- rhombohedral Bi3InS6 (R3m): phonons at Γ and the response to a field (r²SCAN+rVV10) zero-frequency dielectric constant ε(0) given to AMSET 44.7, effective PO phonon energy ħω_PO 31 meV
- orthorhombic LiMg2GaSe4 (Pmn21), temperature: 900, bands: hse06, carriers: holes, doping: 19: phonons at Γ and the response to a field (r²SCAN+rVV10) zero-frequency dielectric constant ε(0) given to AMSET 7.2, effective PO phonon energy ħω_PO 40 meV
- trigonal LaHfSbO6 (P312): phonons at Γ and the response to a field (r²SCAN) zero-frequency dielectric constant ε(0) given to AMSET 16.7, effective PO phonon energy ħω_PO 57 meV
- monoclinic Ge2SeS2 (Cc): phonons at Γ and the response to a field (r²SCAN+rVV10) zero-frequency dielectric constant ε(0) given to AMSET 9.3, effective PO phonon energy ħω_PO 28 meV
- tetragonal Cu2MgGeSe4 (I-42m): phonons at Γ and the response to a field (r²SCAN+rVV10) zero-frequency dielectric constant ε(0) given to AMSET 11.4, effective PO phonon energy ħω_PO 33 meV
- BiIrS (P213): phonons at Γ and the response to a field (r²SCAN+rVV10) zero-frequency dielectric constant ε(0) given to AMSET 25.6, effective PO phonon energy ħω_PO 20 meV
- Re2SeS3 (P-1): phonons at Γ and the response to a field (r²SCAN+rVV10) zero-frequency dielectric constant ε(0) given to AMSET 11.5, effective PO phonon energy ħω_PO 36 meV
- defect chalcopyrite zinc indium telluride: phonons at Γ and the response to a field (r²SCAN+rVV10) zero-frequency dielectric constant ε(0) given to AMSET 11.6, effective PO phonon energy ħω_PO 20 meV
- monoclinic AgBi2Se3Cl (P21/m): phonons at Γ and the response to a field (r²SCAN+rVV10) zero-frequency dielectric constant ε(0) given to AMSET 70.6, effective PO phonon energy ħω_PO 17 meV
- monoclinic ZnSbO2Cl (P21/m): phonons at Γ and the response to a field (r²SCAN+rVV10) zero-frequency dielectric constant ε(0) given to AMSET 15.9, effective PO phonon energy ħω_PO 47 meV
- SbSe2 (Cmc21): phonons at Γ and the response to a field (r²SCAN+rVV10) zero-frequency dielectric constant ε(0) given to AMSET 105.6, effective PO phonon energy ħω_PO 16 meV
- monoclinic ordered AgAlTe0.5S1.5 (C2): phonons at Γ and the response to a field (r²SCAN) zero-frequency dielectric constant ε(0) given to AMSET 8.4, effective PO phonon energy ħω_PO 35 meV